Simulation summary

| compound | symmetry | case | functional | remark | total energy with respect to the P4/mmm structure [meV per atom] |
|---|---|---|---|---|---|
| ordered Cd0.5Zn0.5O | P3m1 | - | MACE-MPA-0 (machine-learned potential) | - | -118.9 |
| CaPbZr2O6 | Amm2 | - | LAK | doubtful: it includes the strain energy of another functional's geometry | -72.69 |
| Pb2ZrTiO6 (lead zirconate titanate 50/50) | R3m | - | DFT-PBEsol | - | -42.08 |
| L11 NiCu | - | - | EAM (force field) | - | -8.59 |
| CsCl-type AgZn | - | - | rSCAN | doubtful: it includes the strain energy of another functional's geometry | 0.41 |
| Ba2ZrTiO6 | Fm-3m | - | DFT-PBEsol | - | -18.72 |
| AlIn | Pm-3m | - | DFT-PBEsol | doubtful: it includes the strain energy of another functional's geometry | 37.08 |
| Sr2HfSnO6 | I4/m | - | RPBE | doubtful: it includes the strain energy of another functional's geometry | -31.16 |
| NaBiS2 (sodium bismuth disulfide) | Fdd2 | - | DFT-r2SCAN | - | -79.46 |
| Pb2ZrHfO6 | R3m | - | DFT-PBE | - | -41.77 |
| NaBiTi2O6 (BNT) | P4mm | - | rSCAN | doubtful: it includes the strain energy of another functional's geometry | -53.01 |
| Pb2SnHfO6 | P4mm | - | SevenNet-l3i5 (machine-learned potential) | - | -13.00 |
| Ca2ZrHfO6 | P4mm | - | WC | doubtful: it includes the strain energy of another functional's geometry | -56.74 |
| Sr2ZrTiO6 | I4/m | - | LAK | doubtful: it includes the strain energy of another functional's geometry | -32.77 |
| Ca2ZrTiO6 | Amm2 | - | DFT-PBE | doubtful: it includes the strain energy of another functional's geometry | -32.14 |
| PbSrHf2O6 | Fm-3m | - | DFT-PBEsol | - | -0.12 |
| CdHgSe2 | R3m | - | DFT-r2SCAN | - | -124.9 |
| LiCuH2 | R-3m | started as R-3m | optB88-vdW | doubtful: it includes the strain energy of another functional's geometry | -49.38 |
| NaLaZr2O6 | Fm-3m | - | DFT-r2SCAN | - | 92.97 |
| ordered Mg0.75Zn0.25O | Pm-3m | - | PW91 | doubtful: it includes the strain energy of another functional's geometry | -2.81 |
| Pb2ZrSnO6 | P4mm | - | MACE-MPA-0 (machine-learned potential) | - | -34.30 |